First-principles data

| formula | space group | functional | result |
|---|---|---|---|
| Ba2Sr2AsBiO | Imm2 | SevenNet-l3i5 (machine-learned potential) | frequency of the highest optical mode at Γ in the computed cell 263.1 1/cm; alloy formation enthalpy from the I4mm parent compounds Sr4AsBiO and Ba4AsBiO 8.527 meV/atom |
| Ti3W2Al | No. 123 | PET-OMat-S (machine-learned potential) | frequency of the highest optical mode at Γ in the computed cell 321.8 1/cm |